Computed values

gallium mononitride, Fe_Ga–F_N complex, charge +1, spin 2, about Cs symmetry, nucleus: Ga with 4 N at 1.91 to 1.96 Å, 3.22 Å from the atom with the most spin, mean of 2 alike | DD-PBE0 on HSE06 geometries (remark: the isotropic part lacks core polarization) | ⁶⁹Ga isotropic hyperfine coupling 16.3 MHz | b(⁶⁹Ga) (axial hf term, A∥ = a + 2b) 1.16 MHz
gallium monoarsenide, Vac_As–Be_Ga complex, charge -1, spin 1/2, about Cs symmetry, nucleus: Ga with 4 As at 2.45 to 2.46 Å, 4.14 Å from the atom with the most spin | PBEsol on HSE06 geometries (remark: this charge is never the stable one; the isotropic part lacks core polarization) | ⁶⁹Ga isotropic hyperfine coupling 134 MHz | b(⁶⁹Ga) (axial hf term, A∥ = a + 2b) 5.01 MHz
gallium monophosphide, Pt_Ga, charge +1, spin 1, about Cs symmetry, nucleus: Ga with 4 P at 2.35 to 2.38 Å, 3.9 Å from the atom with the most spin | DD-PBE0 on HSE06 geometries (remark: the ground state is unsure; the isotropic part lacks core polarization) | ⁶⁹Ga isotropic hyperfine coupling 33.9 MHz | b(⁶⁹Ga) (axial hf term, A∥ = a + 2b) 3.81 MHz
beta-gallia (C2/m, monoclinic), Ge_Ga–Fe_Ga complex, charge 0, spin 2, on the Ga site with 4 O at a mean 1.84 Å and the Ga site with 6 O at a mean 2.00 Å, about C1 symmetry, nucleus: Ga with 4 O at 1.81 to 1.86 Å, 3.36 Å from the atom with the most spin | PBEsol on HSE06 geometries (remark: the isotropic part lacks core polarization) | ⁶⁹Ga isotropic hyperfine coupling 10.7 MHz | b(⁶⁹Ga) (axial hf term, A∥ = a + 2b) 0.76 MHz